Compound, Case, Theory, Remark, Result
the reaction IrH(PF3)4* → IrH(PF3)3* + PF3* on Ir(111) precovered with 5.0 O per nm², 1.61 nm² cell, harmonic transition-state theory on r²SCAN+rVV10//rev-vdW-DF2, "the same calculation in rev-vdW-DF2 missed its lab check on clean surfaces' barriers; the saddle is mainly another motion than the bond's breaking; may be too fast, as any rise to the separated fragments isn't counted", log10 of the forward rate coefficient in s⁻¹ at 200 °C 5.9; log10 of the forward rate coefficient in s⁻¹ at 300 °C 6.9; log10 of the forward rate coefficient in s⁻¹ at 400 °C 7.5
reaction Ru(CH2CHCHCH2)(PhEt)* → Ru(cyclo[C(CH2CH2)CHCHCHCHCH])(CH2CHCHCH2)* + H* on Ru(10-15) precovered with 5.9 O per nm², "1.69 nm² cell, PhEt: ethylbenzene", harmonic transition-state theory on RPBE//rev-vdW-DF2, "the layer rearranges into a higher form than its reference, and a lower one may exist; the search may have missed a lower arrangement of the layer; may be too fast, as any rise to the separated fragments isn't counted", "log10 of the forward rate coefficient in s⁻¹ at 200 °C 0.7; log10 of the forward rate coefficient in s⁻¹ at 300 °C 2.6; log10 of the forward rate coefficient in s⁻¹ at 400 °C 3.9; log10 of the reactive sticking coefficient at 300 °C, neglecting site blocking by the layer -15.0"
elementary step MoOCl3* → MoOCl2* + Cl* on O-covered Mo(110) with 10.7 preadsorbed O atoms per nm², 1.12 nm² surface supercell, harmonic transition-state theory on rev-vdW-DF2, "this method missed its lab check on clean surfaces' barriers; the layer rearranges into a higher form than its reference, and a lower one may exist; an adsorbed state may be short-lived; it may split as it lands; a ligand has nearly left the adsorbed molecule; the layer has a lower arrangement that the search missed; may be too fast, as any rise to the separated fragments isn't counted", log10 of the forward rate coefficient in s⁻¹ at 200 °C 8.7; log10 of the forward rate coefficient in s⁻¹ at 300 °C 9.4; log10 of the forward rate coefficient in s⁻¹ at 400 °C 9.9
reaction Rh(MeCp)(chd)* → Rh(cyclo[CH2CHCHCHCHCH])(MeCp)* + H* on Rh(111) precovered with 10.2 H per nm², "1.57 nm² cell, chd: 1,3-cyclohexadiene", harmonic transition-state theory on r²SCAN+rVV10//rev-vdW-DF2, "the same calculation in rev-vdW-DF2 missed its lab check on clean surfaces' barriers; the slab's lower magnetic state isn't used; may be too fast, as any rise to the separated fragments isn't counted", log10 of the forward rate coefficient in s⁻¹ at 200 °C 5.6; log10 of the forward rate coefficient in s⁻¹ at 300 °C 6.8; log10 of the forward rate coefficient in s⁻¹ at 400 °C 7.7
Ru(CH3NC(CH3)NCH2)* → Ru* + CH3NC(CH3)NCH2* on RuAl(110) (mixed Al/Ru termination), -, harmonic transition-state theory on optB88-vdW//rev-vdW-DF2, the same calculation in rev-vdW-DF2 missed its lab check on barriers; the saddle has no imaginary mode on a rigid slab, "log10 of the forward rate coefficient in s⁻¹ at 200 °C 3.5; log10 of the forward rate coefficient in s⁻¹ at 300 °C 5.0; log10 of the forward rate coefficient in s⁻¹ at 400 °C 6.0; log10 of the reverse rate constant in s⁻¹ at 300 °C, per site at unit coverages 5.5"
reaction Ni(CH2CHCH2)(Cp)* → Ni(Cp)* + CH2CHCH2* on Ni/Si-terminated NiSi(111) precovered with 2.6 H per nm², 1.16 nm² surface supercell, harmonic transition-state theory on optB88-vdW//rev-vdW-DF2, "the same calculation in rev-vdW-DF2 missed its lab check on clean surfaces' barriers; the layer rearranges into a higher form than its reference, and a lower one may exist; the barrier may be too high, as the path starts above the reactants' lowest state; may be too fast, as any rise to the separated fragments isn't counted", log10 of the forward rate coefficient in s⁻¹ at 200 °C 3.8; log10 of the forward rate coefficient in s⁻¹ at 300 °C 5.5; log10 of the forward rate coefficient in s⁻¹ at 400 °C 6.7